When the gas-phase dissociation Ta(NMe2)5 → Ta(NMe2)4 + NMe2 is calculated with r²SCAN-D4//ωB97X-D3(BJ) (remark: not checked against measurements), the dissociation energy at 0 K is 2.80 eV. We ran scalar-relativistic CCSD(T) on an isolated pair of neutral Cl and Ba atoms (lowest electronic state found, relative to the separate atoms) (remark: not checked against measurements) and found that its interatomic potential at 0.9 Å is 259.2 eV, its interatomic potential at 1 Å is 179.2 eV, its interatomic potential at 1.1 Å is 124.3 eV, its interatomic potential at 1.2 Å is 85.08 eV, its interatomic potential at 1.3 Å is 58.07 eV and its interatomic potential at 1.4 Å is 39.61 eV. We ran PBEsol on r²SCAN geometries on an extra Sb atom in hydrogenated amorphous silicon nitride (SiN:H) with 20% H (charge 0, mean over cells) (remark: not checked against measurements; the glass is a bond-switching model; a lower path may be missing) and found that its activation barrier for moving 10 Å from the ground-state site is 3.42 eV. When an In atom (bonded to 4 O; to 5 O without the defect; 2.51 Å from the defect) at an O vacancy holding one H (charge -1; as H on metal; the missing O was bonded to 4 In; nearest metals In at 1.9 Å, In at 2.0 Å, In at 2.5 Å, In at 2.7 Å and Ga at 3.6 Å) in amorphous InGaZnO4 with a low mass density of 5.53 g cm⁻³ is calculated with r²SCAN (remark: not checked against measurements; a learned potential made the glass; metals trap two of the electrons, and in HSE06 such forms are almost never as stable as charge +1; includes a lasting rearrangement of the glass; without the cell's charged background, about 0.2 eV higher per unit of positive charge; with the core hole its sign may differ), the initial-state In 1s binding energy relative to the average for indium in the defect-free film is 0.17 eV and the In 1s BE shift (initial state only, same atom, defective minus pristine) is 0.24 eV. When a C atom (in C10H8Ru; bonded to H, 2 C and Ru; C-C 1.42 to 1.43 Å, C-Ru 2.18 Å; one of 4 alike) of reacted RuCp2 (split into C10H8Ru (on Ir) and 2 × H (on Ir)) on bare Ir(111) (coverage 0.98 per nm²) is calculated with PBEsol ΔSCF on r²SCAN+rVV10 geometries (remark: its lab check passed, but had no case like this; other products may be lower; a charge-transfer final state, so the main line may lie higher), the Fermi-referenced C 1s XPS binding energy calibrated to a single measured peak is 285.19 eV. When gaseous MoF4 (10 Pa in 100 Pa of N2) is calculated with unimolecular rate theory on CCSD(T)//PBE0-D3(BJ) (remark: the same calculation in ωB97M-V missed its lab check on main-group rates), the log10 of the upper limit to the total single-step unimolecular decomposition rate in s⁻¹ at 100 °C is -43.0, the log10 of the upper limit to the total single-step unimolecular decomposition rate in s⁻¹ at 200 °C is -30.4, the log10 of the upper limit to the total single-step unimolecular decomposition rate in s⁻¹ at 300 °C is -22.4 and the log10 of the upper limit to the total single-step unimolecular decomposition rate in s⁻¹ at 400 °C is -17.0. When the Ti_{Zr}–C_{O} pair in monoclinic O2Zr (charge state -2, 4-fold coordinated O site, C1 symmetry) is calculated with HSE06 at r²SCAN's lattice (remark: the structure may be metastable in r2SCAN), the bond length r(C–Ti) in the defect centre is 1.859 Å. We ran HSE06 + Boltzmann transport with a constant mean free path on GaPPt5 (space group P4/mmm) (r2SCAN-relaxed structure) (remark: the same calculation in r2SCAN missed its lab check; the lattice has imaginary phonons at 295 K in one or more functionals; a component's sign depends on the scattering that is assumed) and found that its low-field ordinary Hall constant at 295 K for a field applied along the a direction (positive if hole-like) is -1.70 ×10⁻¹⁰ m³/C, its RH (ordinary, B → 0, B ∥ c, T = 295 K, negative if electron-like) is 28.8 ×10⁻¹⁰ m³/C and its directional mean of the ordinary Hall coefficient for ωcτ ≪ 1 at 295 K (RH < 0 for electrons) is 8.48 ×10⁻¹⁰ m³/C.